Computed values

| compound | case | theory | remark | stable charge with the Fermi level at the VBM of Al0.25Ga0.75N [e] | stable charge with the Fermi level at the CBM of Al0.25Ga0.75N [e] |
|---|---|---|---|---|---|
| Ga-on-Si substitution near the SiO<sub>2</sub>/polar Al<sub>0.25</sub>Ga<sub>0.75</sub>N interfaces | 2.3 Å inside a-SiO<sub>2</sub>, from interface 1, the metal face (0001) of Al<sub>0.25</sub>Ga<sub>0.75</sub>N against SiO<sub>2</sub>, at a 4-fold O-coordinated site | HISS | one site in one model; shallow levels aren't counted | 1 | -1 |